Computed values

Ag3RuMg4 (P4/mmm, #123) / r2SCAN meta-GGA / density 6.319 g/cm³ / mean distance to the nearest neighbour 2.791 Å / lattice constant a 3.227 Å / lattice constant c 13.17 Å / mean distance from the Mg site to its first shell of neighbours 2.985 Å
CuSbSn (R-3m) / DFT (PBEsol) / density 7.509 g/cm³ / mean distance to the nearest neighbour 2.770 Å / lattice constant a 4.533 Å / lattice constant c 22.67 Å / mean distance from the Sb site to its 10 nearest neighbours 3.064 Å
Cd4PbS5 (I4/mmm, #139) / r2SCAN meta-GGA / density 6.273 g/cm³ / mean distance to the nearest neighbour 2.696 Å / lattice constant a 3.963 Å / lattice constant c 27.55 Å / mean distance from the S site to its 6 nearest neighbours 2.787 Å
AuSi6F5 (Cmcm, #63) / r2SCAN+D3(BJ) / density 2.865 g/cm³ / mean distance to the nearest neighbour 1.725 Å / lattice constant a 11.99 Å / lattice constant b 15.40 Å / lattice constant c 5.780 Å / mean distance from the Si site to its first shell of neighbours 2.030 Å
AgYO2 (P6_3/mmc, #194) / DFT (PBEsol) / density 5.886 g/cm³ / mean distance to the nearest neighbour 2.090 Å / lattice constant a 3.488 Å / lattice constant c 12.25 Å / mean distance from the Y site to its 6 nearest neighbours 2.262 Å
Hg3Ni2Zr (P6/mmm, #191) / r2SCAN meta-GGA / density 12.09 g/cm³ / mean distance to the nearest neighbour 2.730 Å / lattice constant a 5.535 Å / lattice constant c 4.195 Å / mean distance from the Hg site to its 8 nearest neighbours 2.702 Å
FeB (P-6m2) / r2SCAN meta-GGA / density 6.902 g/cm³ / mean distance to the nearest neighbour 2.024 Å / lattice constant a 2.632 Å / lattice constant c 2.673 Å / mean distance from the Fe site to its 6 nearest neighbours 2.024 Å [observed: FeB (Pnma): density 6.75 g/cm³]
Heusler NbCo2Al (Fm-3m) / r2SCAN meta-GGA / density 7.567 g/cm³ / mean distance to the nearest neighbour 2.568 Å / lattice constant a 5.932 Å / mean distance from the Co site to its 8 nearest neighbours 2.568 Å [observed: a = 5.935 Å (298 K)]
Cu6NbTi2 (P6/mmm, #191) / r2SCAN meta-GGA / density 7.970 g/cm³ / mean distance to the nearest neighbour 2.461 Å / lattice constant a 7.340 Å / lattice constant c 2.545 Å / mean distance from the Nb site to its 14 nearest neighbours 2.738 Å
TaSi2C3 (P3m1) / r2SCAN+rVV10 / density 6.902 g/cm³ / mean distance to the nearest neighbour 1.843 Å / lattice constant a 2.819 Å / lattice constant c 9.546 Å / mean distance from the Ta site to its 7 nearest neighbours 2.731 Å
TiCdRb2O4 (I-4, #82) / r2SCAN meta-GGA / density 4.413 g/cm³ / mean distance to the nearest neighbour 2.135 Å / lattice constant a 6.090 Å / lattice constant c 8.019 Å / mean distance from the Rb site to its 4 nearest neighbours 2.896 Å
PtCoLaSi2 (P4/nmm, #129), ferromagnetic (100) sheets with alternating magnetization / DFT (PBEsol) / density 8.890 g/cm³ / mean distance to the nearest neighbour 2.539 Å
Zr2Ga3 (Cmcm) / DFT (PBEsol) / density 7.241 g/cm³ / mean distance to the nearest neighbour 2.584 Å / lattice constant a 3.596 Å / lattice constant b 24.81 Å / lattice constant c 4.025 Å / mean distance from the Zr site to its first shell of neighbours 2.996 Å
Cu2Ni3Co3Nb4 (Pm, #6) / r2SCAN meta-GGA / density 9.238 g/cm³ / mean distance to the nearest neighbour 2.477 Å / lattice constant a 4.779 Å / lattice constant b 7.675 Å / lattice constant c 4.803 Å / β of the conventional cell 119.7 °
ZnPb3S3Se (R3m, #160) / r2SCAN meta-GGA / density 7.329 g/cm³ / mean distance to the nearest neighbour 2.862 Å / lattice constant a 4.079 Å / lattice constant c 40.68 Å / mean distance from the Zn site to its 6 nearest neighbours 2.681 Å
Al2CuAg2 (I4mm, #107) / r2SCAN meta-GGA / density 7.207 g/cm³ / mean distance to the nearest neighbour 2.602 Å / lattice constant a 3.289 Å / lattice constant c 14.19 Å / mean distance from the Al site to its first shell of neighbours 2.814 Å